Computed values

crystal; symmetry; method; site moments (Ru) [μB]
rhombohedral barium cadmium ruthenium oxide (Ba3CdRuO6); No. 167; DFT (r2SCAN); 1.12